crystal	system	functional	remark	result
α-cristobalite SiO2(101) surface with 2.4 OSi(CH3)3 and 2.4 OH groups per nm²	C atom (in a molecule with no bond to the surface; bonded to 2 H, O and C) of intact adsorbed EtOH, at a coverage of 0.61/nm²	r2SCAN+rVV10	one of several forms of this termination	d(C–H) 1.10 Å; d(C–O) 1.44 Å; d_C-C 1.51 Å; height h above the top non-H atom of the adsorbate-free slab -1.2 Å
gaseous benzaldehyde	C atom (bonded to H and 2 C; C-C 1.39 Å), free molecule	r2SCAN+rVV10	-	d(C–H) 1.08 Å
pristine Ru(0001)	C atom (in C6H13S; bonded to 2 H, C and S) of reacted HexSH (split into C6H13S (on Ru) and H (on Ru)), at a coverage of 0.99/nm²	r2SCAN+rVV10	other products may be lower	d(C–H) 1.09 Å; d_C-C 1.52 Å; d(C–S) 1.85 Å; height h above the top non-H atom of the adsorbate-free slab 3.5 Å
pristine Ir(111)	C atom (bonded to H and 2 O) of intact adsorbed HCOOH, at a coverage of 0.98/nm²	r2SCAN+rVV10	-	d(C–H) 1.09 Å; shortest C–O bond 1.23 Å; maximum C–O bond length 1.29 Å; height h above the top non-H atom of the adsorbate-free slab 3.1 Å
bare C54-TiSi2(001)	C atom (bonded to 3 H and C) of intact adsorbed C2H6, coverage 0.64 per nm²	r2SCAN+rVV10	the thin slab distorts; the surface is metastable, as it has a lower form	d(C–H) 1.09 Å; d_C-C 1.52 Å; height h above the top non-H atom of the adsorbate-free slab 3.6 Å
fully H-covered Si(111) (one terminal H per top Si)	C atom (in C5H3F6O2; bonded to H and 2 C) of reacted hexafluoroacetylacetone (enol) (turned into C5H3F6O2 (with H from the slab, on Si)), at a coverage of 0.87/nm²	r2SCAN+rVV10	other products may be lower	d(C–H) 1.08 Å; shortest C–C bond length 1.34 Å; longest C–C bond length 1.49 Å; height h above the top non-H atom of the adsorbate-free slab 3.3 Å
bare NiAl(110)	C atom (bonded to H, O and 2 C) of intact adsorbed iPrOH, coverage 1.08 per nm²	r2SCAN+rVV10	-	d(C–H) 1.10 Å; d(C–O) 1.48 Å; d_C-C 1.51 Å; height h above the top non-H atom of the adsorbate-free slab 3.1 Å
gaseous diethyl sulfide (Et2S)	C atom (bonded to 2 H, C and S; one of 2 alike), free molecule	r2SCAN+rVV10	-	d(C–H) 1.09 Å; d_C-C 1.52 Å; d(C–S) 1.81 Å
bare W(110)	C atom (in C2H5Al; bonded to 2 H, C and Al) of reacted AlEt3 (split into C2H5Al (on W) and 2 × C2H5 (on W)), coverage 0.88 per nm²	r2SCAN+rVV10	other products may be lower	d(C–H) 1.10 Å; d_C-C 1.53 Å; d(C–Al) 1.98 Å; height h above the top non-H atom of the adsorbate-free slab 4.0 Å
bare monoclinic HfO2(001)	C atom (bonded to 3 H and C; one of 2 alike) of intact adsorbed acetylacetone (enol), coverage 0.95 per nm²	r2SCAN+rVV10	the surface is metastable, as it has a lower form; at best metastable, as a reacted form is lower; a bond of the surface opens	d(C–H) 1.09 Å; d_C-C 1.51 Å; height h above the top non-H atom of the adsorbate-free slab 2.4 Å
Mo(110), with half a layer of O in threefold hollows (2×1)	C atom (bonded to H and 2 C; one of 2 alike) of intact adsorbed (benzene)(1,3-cyclohexadiene)ruthenium, coverage 0.89 per nm²	r2SCAN+rVV10	partly dissociated, with a bond stretched by over 18%; at best metastable, as a reacted form is lower	d(C–H) 1.08 Å; shortest C–C bond length 1.35 Å; longest C–C bond length 1.44 Å; height h above the top non-H atom of the adsorbate-free slab 2.6 Å
pristine Rh(111)	C atom (in CH3In; bonded to 3 H and In) of reacted InMe3 (split into CH3In (on Rh) and 2 × CH3 (on Rh)), at a coverage of 1.01/nm²	r2SCAN+rVV10	other products may be lower	d(C–H) 1.09 Å; d(C–In) 2.15 Å; height h above the top non-H atom of the adsorbate-free slab 4.3 Å
gaseous (1,5-cyclooctadiene)(ethylcyclopentadienyl)iridium (Ir(EtCp)(cod))	C atom (bonded to H, 2 C and Ir; C-C 1.42 to 1.44 Å, C-Ir 2.28 Å; one of 2 alike), free molecule	r2SCAN+rVV10	-	d(C–H) 1.08 Å
ZrO2(-111) (monoclinic, hydroxylated, bridging OH at 4.5 nm⁻²)	C atom (bonded to 3 H and Si; one of 3 alike) of intact adsorbed SiMe3Cl, at a coverage of 0.75/nm²	r2SCAN+rVV10	at best metastable, as a reacted form is lower	d(C–H) 1.09 Å; d(C–Si) 1.86 Å; height h above the top non-H atom of the adsorbate-free slab 4.3 Å
gaseous fluorotrimethylsilane (SiMe3F)	C atom (bonded to 3 H and Si; one of 3 alike), free molecule	r2SCAN+rVV10	-	d(C–H) 1.09 Å; d(C–Si) 1.86 Å
hydroxylated wurtzite ZnO(0001), with 5.6 bridging OH per nm²	C atom (in CH3O3S; bonded to 3 H and S) of the adsorbed product of the step OH* + MeSO3H → O3SMe* + H2O, coverage 0.92 per nm²	r2SCAN+rVV10	the slab has an unscreened polarization field; the product may have lower forms	d(C–H) 1.09 Å; d(C–S) 1.76 Å; height h above the top non-H atom of the adsorbate-free slab 2.9 Å
amorphous Al2O3 with 7.2 OH per nm²	C atom (in a molecule with no bond to the surface; bonded to H and 2 C; one of 2 alike) of intact adsorbed pyrrole, coverage 0.90 per nm²	r2SCAN+rVV10	one small patch, and a learned potential made the glass; the surface is metastable, as it has a lower form; a bond of the surface opens	d(C–H) 1.08 Å; shortest C–C bond length 1.38 Å; longest C–C bond length 1.42 Å; height h above the top non-H atom of the adsorbate-free slab 0.7 Å
gaseous ethylmethylamine (HNEtMe)	C atom (bonded to 3 H and C), free molecule	r2SCAN+rVV10	-	d(C–H) 1.09 Å; d_C-C 1.52 Å
gaseous octamethylcyclotetrasiloxane (OMCTS)	C atom (bonded to 3 H and Si; one of 8 alike), free molecule	r2SCAN+rVV10	-	d(C–H) 1.09 Å; d(C–Si) 1.85 Å